DFT results

hexagonal La2O3 (P-3m1, #164), Ni incorporated on the La sublattice (Ni_{La}), charge 0, spin 3/2, about C3v symmetry, nucleus: La with 7 O at 2.34 to 2.74 Å, 3.34 Å from the atom with the most spin, mean of 3 alike
functional: DD-PBE0 on HSE06 geometries
remark: hardly checked against measurements for such a metal; the isotropic part lacks core polarization
isotropic ¹³⁹La hyperfine coupling a: -1.47 MHz
axial ¹³⁹La hyperfine coupling b (A∥ = a + 2b): 0.33 MHz